DFT results

a-InGaZnO4 (cooling rate 3 K/ps), O atom (bonded to 1 In and 3 Zn; 2.88 Å from the defect) at an O vacancy (charge +2; the missing O was bonded to 1 In, 1 Ga and 1 Zn; nearest metals Zn at 2.2 Å, Ga at 2.5 Å, In at 2.7 Å, Ga at 3.2 Å and In at 3.4 Å) by r²SCAN (remark: not checked against measurements; a learned potential made the glass; without the cell's charged background, about 0.2 eV higher per unit of positive charge; with the core hole its sign may differ) -> initial-state O 1s binding-energy shift (relative to its element's mean in the defect-free film) 0.60 eV, initial-state O 1s binding-energy shift (relative to the same atom without the defect) 0.38 eV